{"compound": "otherwise clean GaAs(111)A-2×2", "system": "reaction CH3* → CH3(g) (desorption of a radical) at a surface Ga atom, a neighbouring As bears nothing, 1.66 nm² cell", "method": "rev-vdW-DF2//r²SCAN+rVV10", "remark": "not checked against measurements", "desorption energy [eV]": 1.68}
{"compound": "stepped (0001) surface of 4H-SiC (bilayer step height), all other surface sites capped by H", "system": "reaction NH2* → NH2(g) (desorption of a radical) at a surface C atom at a step's edge, neighbouring C capped by H, 2.62 nm² simulation cell", "method": "HSE06-D3(BJ)//r²SCAN+rVV10", "remark": "not checked against measurements", "desorption energy [eV]": 3.26}